| Formula | Symmetry | Case | Theory | Remark | Result |
|---|---|---|---|---|---|
| NiSi2 | Fm-3m | (110) slab, treated as non-magnetic | r2SCAN | - | specific surface energy 1.22 J m-2 |
| In4Te3 | Pnnm | interstitial P | r²SCAN+rVV10, against HSE06's band edges | - | defect donor level below the conduction band edge 0.22 eV; acceptor ionization energy 0.25 eV; trap depth of the deepest defect level, relative to the nearest band edge 0.22 eV |
| ZnGaAlO4 | Imma | (110) surface, another cut | r2SCAN | may be polar | specific surface energy 2.04 J m-2 |
| BReTi | Cmcm | (151) slab | r2SCAN | - | specific surface energy 3.39 J m-2 |
| ClKO4 | Pnma | - | r2SCAN | - | magnetic moment 0.00 μ_B/atom |
| Br9CsK2Sb2 | P-3m1 | - | r²SCAN+rVV10 | - | V/N 35.6 Å^3/atom |
| CuScS2 | Pnma | - | r2SCAN | - | ΔEf -1.48 eV atom⁻¹ |
| Al24O48WY7 | C2 | - | r2SCAN | - | modulus of rigidity (G) 89 GPa; E 227 GPa |
| Ce2NiRu | P21/c | (10-2) slab, treated as non-magnetic | r2SCAN | - | specific surface energy 1.08 J m-2 |
| Lu2Pd2Sn | P4/mbm | - | r2SCAN | - | compression modulus 104 GPa |
| MgZn4O5 | Cmc21 | - | r2SCAN | - | volumetric mass density 5.14 g cm⁻³; ΔE vs. competing phases 20 meV per atom; cohesive energy Ec 4.06 eV atom⁻¹ |
| 9R-BaMnO3 | R-3m | - | r2SCAN | - | mean linear thermal expansion coefficient at room temperature within the full quasi-harmonic approximation (r2SCAN) 11.5 ×10⁻⁶ K⁻¹; percentage of the positive CTE contribution offset by negative-Grüneisen modes at room temperature (r2SCAN) 0.00 % |
| Mg2GeO4 | Pnma | In on Ge's site | r²SCAN, against HSE06's band edges | - | acceptor ionization energy 2.10 eV; trap depth of the deepest defect level, relative to the nearest band edge 2.10 eV |
| MoMnAs2 | Pmn21 | - | r2SCAN | - | volumetric mass density 7.75 g cm⁻³; ΔE vs. competing phases 34 meV per atom; cohesive energy Ec 3.99 eV atom⁻¹; electronic DOS g(EF) 0.25 per eV per atom |
| rhombohedral Al4C3 | R-3m | neutral aluminum vacancy defect (Vac_Al) | r2SCAN | - | vacancy-induced change in total magnetic moment 1.13 μB |
| AsBeGeP | Cc | (31-1) slab | r²SCAN+rVV10 | - | specific surface energy 1.23 J m-2 |